Calculated properties

According to LDA, La₂B₂O₄SeS (Cm) (remark: doubtful: it includes the strain energy of another functional's geometry) has a formation energy of -2.7 eV per atom. According to vdW-DF2, FeC₂N₂SeS (Cm) (remark: not the ground state; doubtful: the cell isn't fully relaxed) has a calculated band gap of 0.0 eV. At the r²SCAN+SOC level, ZrNb₂Si₂C₅ (R3m) shows an atomic volume of 13 Å³ per atom. According to HSE12, RbNa₄CuO₂Se (P4/mmm) has a min. optical phonon freq. at Γ (imag. as negative) of 62.43 cm-1. At the HSE06 level, CaNi₄AsP₂ (P4/mmm) shows a min. optical phonon freq. at Γ (imag. as negative) of 110.4 cm-1. At the PBEsol level, Ti₂SnN (R3̄m) shows a min. optical phonon freq. at Γ (imag. as negative) of 101.7 cm-1. At the r²SCAN+D3(BJ)-ATM level, Ca₂BrF₃ (Pn3̄m) shows an electron band mass of 0.55 mₑ. At the HSE06 level, Hf₂Co (P3̄m1) (constrained to the Hf₂Ru lattice) shows an electronic density of states near the Fermi level (within about 0.2 eV) of 1.029 states/eV per atom. According to SevenNet-l3i5 (machine-learned potential), LiZn₂GaS₄ (I4̄2m) has a formation energy of -0.9 eV per atom. At the HSE06 level, Hf₃NbC₂N₂ (Cmmm) shows a calculated band gap of 0.0 eV. According to PET-OMat-S (machine-learned potential), V4Ni (C2/m) (+3% biaxial strain in the (001) plane) (remark: without LO-TO splitting) has a top zone-centre optical mode of 263 cm-1. At the r2SCAN level, PrNiSi₂ (Amm2) shows an atomic volume of 21 Å³ per atom. According to rSCAN, Zr₂CN (P6₃/mmc) (constrained to the Nb₂CN lattice) has a calculated band gap of 0.0 eV. According to r²SCAN+D3(BJ), Hf₂TiTe₆ (P3̄m1) (biaxially strained by +1% in the (0001) plane) has a calculated band gap of 0.0 eV. According to PBEsol, Sc2RuNi (P4/mmm) (at 10 GPa) has an electronic density of states near the Fermi level (within about 0.2 eV) of 0.400 states/eV per atom. According to PET-OMat-S (machine-learned potential), Co₃SiAl₂ (P4/mmm) has a polycrystalline shear modulus in the Voigt-Reuss-Hill approximation of 81.15 GPa, a modulus of elasticity (Hill average) of 212.3 GPa, a C11 of 259.6 GPa, a C12 of 146.7 GPa, a C13 of 159.3 GPa and a C33 of 216.0 GPa.